First-principles data

crystal, space group, theory, result
molybdenum chromium silicide (MoCr5Si2), No. 115, r2SCAN, imaginary part of the interband dielectric function at 3 eV 23; imaginary part of the interband dielectric function at 5 eV 9.9
potassium ruthenium oxide (K4RuO4), No. 87, HSE06, computed energy gap 2.21 eV
Zn-In-Sn compound Zn2In2Sn, No. 127, r2SCAN, magnitude of CQ(In) 112 MHz; frequency of the uppermost In NQR line 18.2 MHz; principal component of the electric field gradient at the tin site 5.74 ×10²¹ V/m²; EFG asymmetry parameter η at the Sn site 0.00
barium tin oxide (Ba4Sn3O10), No. 139, r2SCAN+SOC, energy separation of the spin-split valence bands 0.00 meV; k-linear spin-splitting coefficient of the valence band 0.00 eV Å; SOC-induced conduction-band spin splitting 0.00 meV; spin-splitting coefficient αCB 0.00 eV Å
Sc5GeSb2, Pnma, r2SCAN, N(EF) including spin-orbit coupling 0.76 per eV per atom
thallium manganese titanium selenide (Tl2Mn2TiSe4), No. 12, r2SCAN, enthalpy of formation -0.86 eV/atom
yttrium platinum sulfide (Y7PtS5), No. 63, r2SCAN, incompressibility 90 GPa
Hf-Zr compound HfZr2, No. 63, r2SCAN, real part of the relative permittivity at 633 nm -0.61; ε2 at 633 nm 28